Computed values

- wurtzite aluminum nitride, arsenic atom occupying a nitrogen lattice site: r²SCAN with HSE06 band edges (remark: such peaks were too low in GaN) PL peak position for radiative electron capture by the +1 charge state 3.54 eV